- BaFeCuGa5 intermetallic in C2/m: DFT-r2SCAN (remark: doubtful: it includes the strain energy of another functional's geometry) enthalpy of mixing ΔH_mix from the Immm end members BaFe2Ga5 and BaCu2Ga5 -5.390 meV atom⁻¹